{"compound": "InIrMg2O6", "space_group": "R3", "system": "Fe at the Ir position, on 1 of 4 sublattice sites", "method": "optB88-vdW", "remark": "not the ground state", "net spin magnetic moment per cell [Bohr magnetons]": 9, "largest local spin magnetic moment μ_spin [Bohr magnetons]": 2.273}
{"compound": "BiKSSe", "space_group": "R3m", "system": "(11-20) slab, t_film = 6.2 Å", "method": "r2SCAN+rVV10", "computed energy band gap [eV]": 1.35}
{"compound": "RhTa2Ti8", "space_group": "P-1", "system": "Mn at the Ti position (next to 1 Rh, 1 Ta and 9 Ti), on 1 of 24 sublattice sites", "method": "r²SCAN", "mean density of states in a window of roughly ±0.4 eV centred on EF [states/eV per atom]": 1.174}
{"compound": "ZnFe2Ba3O9", "space_group": "P-3m1", "system": "K at the Ba position (site 1 of 2), on 1 of 6 sublattice sites", "method": "PBEsol+DMFT", "largest screened d-shell local moment in the paramagnetic phase [Bohr magnetons]": 2.977, "instantaneous d-shell moment (maximum over sites) [Bohr magnetons]": 3.238}
{"compound": "GaAgPt2", "space_group": "P4/mmm", "system": "neutral Ag-on-Ga antisite defect, supercell of 32 atoms", "method": "r2SCAN+SOC", "mean density of states in a window of roughly ±0.4 eV centred on EF [states/eV per atom]": 0.258}
{"compound": "Al2CoHf", "space_group": "Cmcm", "method": "r²SCAN", "unit cell dimension a [Å]": 3.965, "lattice constant b [Å]": 9.322, "c-axis lattice parameter [Å]": 6.602, "ρ [g/cm^3]": 7.931, "average nearest-neighbor distance ⟨dNN⟩ [Å]": 2.450, "minimum atomic pair distance r_min [Å]": 2.405}
{"compound": "HfPt3Pd4", "space_group": "Immm", "system": "(100) surface, 9.8 Å film", "method": "BEEF-vdW", "work function [eV]": 5.12}
{"compound": "Ca4La2As3O2", "space_group": "I4/mmm", "system": "(101) surface, 8.9 Å film", "method": "HSE", "remark": "doubtful: it includes the strain energy of another functional's geometry", "surface energy γ [J/m^2]": 0.79}
{"compound": "ThSrBr6", "space_group": "Pmma", "method": "rVV10", "computed Eg^dir [eV]": 2.369}
{"compound": "Co3CsO6", "space_group": "C2/m", "method": "GGA-PBEsol", "magnetic moment [μ_B/atom]": 0.20}
{"compound": "ordered GaP0.75Sb0.25", "space_group": "I-42m", "system": "(100) slab, t_film = 5.6 Å", "method": "optPBE-vdW", "remark": "doubtful: the cells may differ in a second way, such as a distortion that only some of them made, so their differences needn't come from the stated change", "work function [eV]": 5.05}
{"compound": "Sc4C2SSe", "space_group": "P-6m2", "system": "(11-20) surface, 6.9 Å film", "method": "GGA-PBEsol", "surface energy γ [J/m^2]": 1.62}
{"compound": "Ga2In3P4As", "space_group": "Cm", "system": "neutral interstitial Cu atom, 30-atom simulation cell, with respect to the elemental phases", "method": "PET-MAD-S 1.6+D3(BJ) (machine-learned potential)", "defect formation energy [eV]": 1.25}
{"compound": "ScYNa2Se4", "space_group": "P2/m", "system": "neutral Y-on-Na antisite defect (site 1 of 2), supercell of 32 atoms", "method": "HSE", "computed maximum gap around the Fermi energy [eV]": 2.125, "computed gap between the highest occupied and lowest unoccupied levels [eV]": 0.000}
{"compound": "GaTi8C4", "space_group": "I4/m", "system": "neutral interstitial C, supercell of 26 atoms", "method": "HISS", "mean density of states in a window of roughly ±0.4 eV centred on EF [states/eV per atom]": 0.335}
{"compound": "RuCr3", "space_group": "P4/mmm", "system": "(110) slab, t_film = 8.0 Å", "method": "r²SCAN", "remark": "doubtful", "mean density of states in a window of roughly ±0.2 eV centred on EF [states/eV per atom]": 0.874, "electron spin polarization in an energy window around EF [%]": 35.84, "largest local spin magnetic moment μ_spin [Bohr magnetons]": 3.306}
{"compound": "Cd2ZnSe3", "space_group": "Imm2", "method": "Stillinger-Weber (force field)", "mean atomic volume [A^3/atom]": 25.9}
{"compound": "Sc5FeZn4", "space_group": "P4/mmm", "system": "(110) surface, 4.6 Å film", "method": "r²SCAN", "surface energy γ [J/m^2]": 1.44}
{"compound": "MnTlCs2Cl6", "space_group": "Fm-3m", "system": "(110) slab, t_film = 7.5 Å", "method": "GGA-PBEsol", "largest local spin magnetic moment μ_spin [Bohr magnetons]": 3.534}
{"compound": "Ga3V", "space_group": "I4/mmm", "method": "vdW-DF3-opt2", "mean density of states in a window of roughly ±0.4 eV centred on EF [states/eV per atom]": 0.339}
{"compound": "Si3C", "space_group": "R3", "method": "r²SCAN", "unit cell dimension a [Å]": 5.965, "c-axis lattice parameter [Å]": 17.17}
{"compound": "NiPd2Co2", "space_group": "R3m", "method": "GGA-PBEsol", "mean density of states in a window of roughly ±0.2 eV centred on EF [states/eV per atom]": 1.173, "electron spin polarization in an energy window around EF [%]": -60.36, "G_VRH [GPa]": 92.22, "modulus of elasticity (Hill average) [GPa]": 242.6, "single-crystal elastic constant C11 [GPa]": 376.3, "single-crystal elastic constant C12 [GPa]": 151.3}
{"compound": "CaRuBN", "space_group": "P4/nmm", "method": "HSE", "mean density of states in a window of roughly ±0.2 eV centred on EF [states/eV per atom]": 0.402}
{"compound": "Zn2IrMg", "space_group": "I4/mmm", "system": "Pt at the Ir position, on 1 of 9 sublattice sites", "method": "HISS", "mean density of states in a window of roughly ±0.4 eV centred on EF [states/eV per atom]": 0.261}